Q: What does r2SCAN+D3(BJ) give for AsSbOS2 (P4/nmm) (remark: without LO-TO splitting)?
A: The ω_max(Γ) is 491 cm^-1.

Task: estimate the PET-OMat-S (machine-learned potential) result for intermetallic Ba4Mg (I4/m) (remark: without LO-TO splitting).
Answer: ω_max(Γ) 146 cm^-1

Q: What does PET-MAD-S 1.6 (machine-learned potential) give for Ti2WC2Si (P-6m2) (remark: without LO-TO splitting)?
A: The ω_max(Γ) is 649 cm^-1.

Task: estimate the DFT (r2SCAN) result for Mg3Te2Cl2 (I213) (remark: without LO-TO splitting).
Answer: ω_max(Γ) 338 cm^-1

Q: What does hybrid DFT (HSE06) give for intermetallic TiPt4Al (Cmmm) (remark: without LO-TO splitting)?
A: The ω_max(Γ) is 367 cm^-1.

Q: What does DFT-PBEsol give for intermetallic PdNi4Zn5 (P4/mmm) (remark: without LO-TO splitting)?
A: The ω_max(Γ) is 259 cm^-1.

Q: What does DFT (r2SCAN) give for AgZn2InSe4 (silver zinc indium selenide) (I-42m) (remark: without LO-TO splitting)?
A: The ω_max(Γ) is 221 cm^-1.

Task: estimate the PET-OMAD-S (machine-learned potential) result for ordered Sc0.5Al0.5N (R3m) (+2% equibiaxial strain in (0001)) (remark: without LO-TO splitting).
Answer: ω_max(Γ) 674 cm^-1